{"compound": "N vacancy near the interface of Si3N4 on polar Al0.25Ga0.75N surfaces", "system": "5.8 Å into the Al0.25Ga0.75N from interface 2 (N-face (000-1) Al0.25Ga0.75N against Si3N4), site bonded to 2 Al + 2 Ga", "method": "DFT-HSE06", "remark": "one site in one model; this method missed its lab check", "isotropic HFCC (69Ga) of the atom with the largest spin population, charge state 0 [MHz]": 1958.8}
{"compound": "H interstitial near the amorphous Al2O3/amorphous In3GaZn2O8 interface", "system": "d = 0.2 Å from interface 2 into a-Al2O3, bonding: 1 O (q = +1), 1 Ga (q = -1)", "method": "DFT-HSE06", "remark": "one site in one model; the H stays a proton, with its electrons on the stack's own atoms; this method missed its lab check", "isotropic HFCC (69Ga) of the atom with the largest spin population, charge state 0 [MHz]": 3290.8}
{"compound": "vacant N site close to the coherent, pseudomorphic Al0.25Ga0.75N/GaN(0001) interface", "system": "GaN (0001) Ga-face against Al0.25Ga0.75N, interface 1, 4.2 Å into GaN, site bonded to 4 Ga", "method": "DFT-HSE06", "remark": "one site in one model; this method missed its lab check", "isotropic HFCC (69Ga) of the atom with the largest spin population, charge state +2 [MHz]": 73.0}
{"compound": "N vacancy with added O near the interface of Al2O3 on GaN(0001)", "system": "1.5 Å into the GaN from its (0001) gallium-face interface with Al2O3 (interface 1)", "method": "DFT-HSE06", "remark": "one site in one model; this method missed its lab check", "isotropic HFCC (69Ga) of the atom with the largest spin population, charge state 0 [MHz]": 2031.1}
{"compound": "near-interface O vacancy in Al2O3/Al0.25Ga0.75N(0001)", "system": "interface 2 between Al0.25Ga0.75N (N face, (000-1)) and amorphous Al2O3, 1.1 Å into the Al2O3, 3 Al nearest neighbours", "method": "DFT-HSE06", "remark": "one site in one model; the defect moves or rebonds away from this site; this method missed its lab check", "isotropic HFCC (69Ga) of the atom with the largest spin population, charge state +1 [MHz]": 184.3}
{"compound": "O vacancy near the amorphous Al2O3/β-Ga2O3(-201) interface", "system": "0.8 Å into the β-Ga2O3 from interface 2, at a site bonded to 3 Ga", "method": "DFT-HSE06", "remark": "one site in one model; this method missed its lab check", "isotropic HFCC (69Ga) of the atom with the largest spin population, charge state +1 [MHz]": 3083.9}
{"compound": "missing O atom near the interface of amorphous Al2O3 with amorphous InGa3Zn2O8", "system": "d = 2.4 Å from interface 1 into a-InGa3Zn2O8, first shell 2 Ga / 2 Zn", "method": "DFT-HSE06", "remark": "one site in one model; this method missed its lab check", "isotropic HFCC (69Ga) of the atom with the largest spin population, charge state +1 [MHz]": 2352.4}
{"compound": "N3≡Ga• dangling bond near the Si3N4/GaN polar-face interfaces", "system": "0.6 Å into the GaN from its (0001) gallium-face interface with Si3N4 (interface 1)", "method": "DFT-HSE06", "remark": "one site in one model; this method missed its lab check", "isotropic HFCC (69Ga) of the atom with the largest spin population, charge state 0 [MHz]": 2450.0}
{"compound": "oxygen-vacancy–hydrogen complex near the amorphous SiO2/amorphous InGaZnO4 interface (model no. 2)", "system": "6.6 angstroms inside the InGaZnO4 (amorphous) from interface 1", "method": "DFT-HSE06", "remark": "one site in one model; the passivant doesn't stay bonded at the defect; this method missed its lab check", "isotropic HFCC (69Ga) of the atom with the largest spin population, charge state +2 [MHz]": 1527.6}
{"compound": "an O vacancy with added 2 H near the interface of amorphous Al2O3 on amorphous InGaZnO4", "system": "1.5 Å into the amorphous InGaZnO4 from interface 1", "method": "DFT-HSE06", "remark": "one site in one model; the passivant doesn't stay bonded at the defect; this method missed its lab check", "isotropic HFCC (69Ga) of the atom with the largest spin population, charge state +3 [MHz]": 1568.4}
{"compound": "an O vacancy near the interface of amorphous HfO2 on amorphous InGaZn4O7", "system": "5.1 Å into the amorphous InGaZn4O7 from interface 2, at a site bonded to 2 Ga + 2 Zn", "method": "DFT-HSE06", "remark": "one site in one model; the defect moves or rebonds away from this site; this method missed its lab check", "isotropic HFCC (69Ga) of the atom with the largest spin population, charge state +1 [MHz]": 1117.8}